## ordered Ga₀.₅Al₀.₅N [P3m1], temperature: 300
Boltzmann equation in r2SCAN results
r2SCAN direction-averaged lattice thermal conductivity κL at 300 K: 186.8 W/(m·K)
lattice thermal conductivity along the least conductive direction at 300 K (BTE, r2SCAN): 134.40 W/(m·K)
ratio of κL in the most conductive direction to that in the least conductive at 300 K (Boltzmann transport, r²SCAN): 1.58
⟨Γ/ω⟩ (phonon BTE, r2SCAN, 300 K): 0.30 %
r2SCAN BTE coherent share of κ_lat at 300 K: 0.00 %

## ThAsH [P63/mmc], temperature: 300
Boltzmann equation in r2SCAN results
r2SCAN direction-averaged lattice thermal conductivity κL at 300 K: 20.7 W/(m·K)
lattice thermal conductivity along the least conductive direction at 300 K (BTE, r2SCAN): 17.33 W/(m·K)
ratio of κL in the most conductive direction to that in the least conductive at 300 K (Boltzmann transport, r²SCAN): 1.29
⟨Γ/ω⟩ (phonon BTE, r2SCAN, 300 K): 0.37 %
r2SCAN BTE coherent share of κ_lat at 300 K: 0.18 %

## CdAl2SiP4 [I-42m], temperature: 300
Boltzmann equation in r2SCAN results
r2SCAN direction-averaged lattice thermal conductivity κL at 300 K: 22.6 W/(m·K)
lattice thermal conductivity along the least conductive direction at 300 K (BTE, r2SCAN): 21.71 W/(m·K)
ratio of κL in the most conductive direction to that in the least conductive at 300 K (Boltzmann transport, r²SCAN): 1.06
⟨Γ/ω⟩ (phonon BTE, r2SCAN, 300 K): 0.52 %
r2SCAN BTE coherent share of κ_lat at 300 K: 0.43 %

## ordered Ge₀.₂Si₀.₈C [I4̄], temperature: 300
Boltzmann equation in r2SCAN results
r2SCAN direction-averaged lattice thermal conductivity κL at 300 K: 162.7 W/(m·K)
lattice thermal conductivity along the least conductive direction at 300 K (BTE, r2SCAN): 155.55 W/(m·K)
ratio of κL in the most conductive direction to that in the least conductive at 300 K (Boltzmann transport, r²SCAN): 1.07
⟨Γ/ω⟩ (phonon BTE, r2SCAN, 300 K): 0.17 %
r2SCAN BTE coherent share of κ_lat at 300 K: 0.08 %